Simulation summary

Task: estimate the PET-MAD-S 1.6 (machine-learned potential) result for InF3 (R-3c) (started as R32).
Answer: structural energy difference relative to the R-3c form 0.00 meV per atom

Task: estimate the PBEsol result for ilmenite BiNaO3 (R-3).
Answer: structural energy difference relative to the R-3c form -61.43 meV per atom

Task: estimate the PET-MAD-S 1.6 (machine-learned potential) result for LaAlO3 (I4/mcm).
Answer: structural energy difference relative to the R-3c form 0.65 meV per atom

Q: What does PBEsol give for ScYO3 (Imma)?
A: The structural energy difference relative to the R-3c form is -30.77 meV per atom.